Computed values

Compound, Symmetry, Case, Functional, Remark, Surface formation energy [J m-2]
orthorhombic AgInBi, Imm2, "(010) surface, t_film = 6.3 Å", PBEsol, -, 0.58
cubic Sc2ZnAl, Fm-3m, "(110) surface, t_film = 9.4 Å", PET-OMat-S (machine-learned potential), -, 1.24
FeCo2Ni3, C2/m, "(100) surface, 8.0 Å film", PET-OMat-S (machine-learned potential), -, 2.04
tetragonal NbAs, I41md, "(110) surface, t_film = 4.9 Å", LDA, doubtful: it includes the strain energy of another functional's geometry, 1.92
TaW2Mo2, C2/m, "(100) surface, 19.4 Å film", PET-OMat-S (machine-learned potential), -, 3.42
zincblende BAs, -, "(110) surface, t_film = 8.5 Å", PBEsol+D3, doubtful: it includes the strain energy of another functional's geometry, 2.00
Pt2Mo-type VNi2, Immm, "(001) surface, 18.8 Å film", PBE, -, 2.94
orthorhombic ordered Zr0.5Ti0.5Si2, F222, "(110) surface, t_film = 6.4 Å", r2SCAN, doubtful: it includes the strain energy of another functional's geometry, 2.05
orthorhombic YSc2N3, Immm, "(010) surface, t_film = 4.7 Å", PBEsol, doubtful: it includes the strain energy of another functional's geometry, 1.17
monoclinic ordered Hf0.5Zr0.5O2, P21/c, "(010) surface, t_film = 9.7 Å", PBEsol, -, 1.30
gamma-LiFeO2, -, "(001) surface, t_film = 4.2 Å", PET-OMat-S (machine-learned potential), not the ground state, 0.87
rhombohedral Ag2In, R-3m, "(11-20) surface, t_film = 7.8 Å", r2SCAN, doubtful: it includes the strain energy of another functional's geometry, 0.60
tetragonal NaScHgCd, P4mm, "(110) surface, t_film = 7.4 Å", revPBE, doubtful: it includes the strain energy of another functional's geometry, 0.81
Nb2AlC MAX phase, P63/mmc, "(11-20) surface, 4.6 Å film", PBEsol, -, 2.82
cubic NiSi2, Fm-3m, "(110) surface, t_film = 5.7 Å", r2SCAN, doubtful: it includes the strain energy of another functional's geometry, 1.42
chalcopyrite MgSiN2, I-42d, "(110) surface, 8.1 Å film", MACE-MPA-0+D3(BJ) (machine-learned potential), -, 2.75
tetragonal NaAlGe, P4/nmm, "(100) surface, t_film = 6.3 Å", PET-MAD-S 1.6 (machine-learned potential), -, 0.63
ZrTiO4, I-4m2, "(100) surface, 3.9 Å film", SevenNet-l3i5 (machine-learned potential), -, 0.54
monoclinic RhSi, P21/c, "(010) surface, t_film = 9.2 Å", SCAN, doubtful: it includes the strain energy of another functional's geometry, 1.90
PbSnTe2, P4/mmm, "(110) surface, 19.4 Å film", PBE, doubtful, 0.01
AlSc2N3, Immm, "(001) surface, 9.2 Å film", PBE, -, 2.50
rhombohedral ZrTi2NbN4, R3m, "(11-20) surface, t_film = 7.7 Å", PBE, doubtful: it includes the strain energy of another functional's geometry, 2.44
orthorhombic ordered Sn0.5Ge0.5O2, Cmmm, "(010) surface, t_film = 9.8 Å", PBE+D3(BJ), doubtful: it includes the strain energy of another functional's geometry, 1.34
beta-NiS, -, "(11-20) surface, t_film = 14.1 Å", LDA, -, 1.04